a calculation of masses (PBEsol's bands fitted to HSE06's, without spin-orbit coupling) gives monoclinic HfZrS6 [Pm, no. 6] (carriers: electrons) (remark: or more) a largest principal electron effective mass (HSE06) of 50 mₑ.